compound	system	theory	mean Born effective charge on Gd atoms [e]	mean Born effective charge on Hf atoms [e]	mean Born effective charge on Zr atoms [e]	mean Born effective charge on Si atoms [e]	mean Born effective charge on O atoms [e]
P21/c monoclinic Hf₀.₅Zr₀.₅O₂ with 6.25% Gd and 3.12% Si cation-site substitution and 1.56% compensating O-site vacancies	cell and ions relaxed to zero stress, single Zr₁₅Hf₁₄Gd₂SiO₆₃ SQS cell	r2SCAN+rVV10	3.96	5.13	5.21	4.08	-2.57